Simulation summary

According to MACE-MPA-0+D3(BJ) (machine-learned potential), a Cd_In center in InGaTe2 [No. 187] (1 in 8) has a substitution energy E_sub of 0.33 eV.
According to r²SCAN, C14 YOs2 (10-10) [No. 194] (13.6 Å film) has a N(E) within ~0.2 eV of E_F of 1.096 states/eV per atom.